Q: What does DFT (r2SCAN) give for a film of Ti on diamond (111)?
A: The specific interfacial energy is 1.86 J m-2.

Q: What does DFT (r2SCAN) give for interfacial In occupying Al or Ga lattice sites in the Al0.25Ga0.75As/GaAs(001) heterostructure (areal density 1.56 × 10¹⁴ cm⁻²)?
A: The ΔE_seg (GaAs bulk → interface) is -0.03 eV, the ΔE_seg (Al0.25Ga0.75As bulk → interface) is 0.00 eV, the partitioning energy (bulk Al0.25Ga0.75As minus bulk GaAs) is -0.03 eV and the change in the band discontinuities ΔEv and ΔEc (Al0.25Ga0.75As minus GaAs) is 0.00 eV.